Calculated properties

Calculations on AgBr6Tl2V (space group No. 2) with r2SCAN+U+rVV10 yield an energy above the hull (EAH) of 17 meV per atom, a calculated density of 6.02 g/cm3 and a formation energy per atom including spin-orbit coupling of -0.840 eV per atom.

Calculations on CrCsF6Pb (space group No. 74) with r2SCAN+U yield an enthalpy of formation of -2.93 eV per atom.

With r2SCAN+U, we obtain for BaErFe4O7 (space group C2) (remark: 4f levels left out; 4f moments left out) a pressure derivative of the band gap of 9.3 meV/GPa, a calculated derivative of the band gap with respect to ln V of -1.13 eV, a calculated direct-gap volume deformation potential aV of -1.52 eV, a logarithmic derivative of the magnetic moment with respect to volume of 0.10 and a bulk modulus of elasticity of 122 GPa.

With r2SCAN+U, we obtain for AgZnCrF6 (space group P-31c) an energy above the hull (EAH) of 23 meV per atom and a calculated density of 4.57 g/cm3.